DFT results

DFT-PBEsol run on perovskite BaTiO3 with 2 K for Ba and 2 Nb for Ti per 8 formula units, disorder modeled by one quasirandom supercell at zero stress (remark: not checked against measurements) finished: E − 0.75 E(perovskite BaTiO3) − 0.25 E(perovskite KNbO3) = 32.7 meV per formula unit